Simulation summary

Q: What does HSEsol give for tetragonal Cu2MgSiTe4 in I-42m (remark: without LO-TO splitting)?
A: The highest-frequency Γ mode without LO–TO splitting is 377 cm⁻¹.

Task: estimate the HSE06 result for monoclinic lutetium tantalate in P2/c (remark: without LO-TO splitting).
Answer: highest-frequency Γ mode without LO–TO splitting 832 cm⁻¹

Q: What does r2SCAN0 give for monoclinic Mg(BrO3)2·H2O in P21/c (remark: without LO-TO splitting)?
A: The highest-frequency Γ mode without LO–TO splitting is 3749 cm⁻¹.

Q: What does r²SCAN give for Ba2Si5N8 in Pmn21 (remark: without LO-TO splitting)?
A: The highest-frequency Γ mode without LO–TO splitting is 1146 cm⁻¹.

Task: estimate the r2SCANh result for cubic Ba2BiScO6 in Fm-3m (remark: without LO-TO splitting).
Answer: highest-frequency Γ mode without LO–TO splitting 731 cm⁻¹

Task: estimate the HSE06 result for rutile (titanium dioxide) (remark: without LO-TO splitting).
Answer: highest-frequency Γ mode without LO–TO splitting 828 cm⁻¹
In experiments on TiO2 (P42/mnm), the highest zone-centre phonon is 826 cm⁻¹ (rutile, Raman-active B2g mode).

Task: estimate the r2SCAN+U result for Fe9Ga2O12 in P-1 (remark: without LO-TO splitting).
Answer: highest-frequency Γ mode without LO–TO splitting 561 cm⁻¹

Q: What does r2SCANh give for tetragonal Ga2SiTe in I-42d (remark: without LO-TO splitting)?
A: The highest-frequency Γ mode without LO–TO splitting is 413 cm⁻¹.

Q: What does r2SCAN+U give for orthorhombic chromium molybdate (remark: without LO-TO splitting)?
A: The highest-frequency Γ mode without LO–TO splitting is 1008 cm⁻¹.

Task: estimate the r²SCAN result for tetragonal Na2HgSiO4 in I-42m (remark: without LO-TO splitting).
Answer: highest-frequency Γ mode without LO–TO splitting 879 cm⁻¹

Task: estimate the r²SCAN result for rhombohedral Ca3Ge9B36C in R3m (remark: without LO-TO splitting).
Answer: highest-frequency Γ mode without LO–TO splitting 1039 cm⁻¹

Task: estimate the r2SCAN+U result for tetragonal Mg4VO5 in I4/m (remark: without LO-TO splitting).
Answer: highest-frequency Γ mode without LO–TO splitting 560 cm⁻¹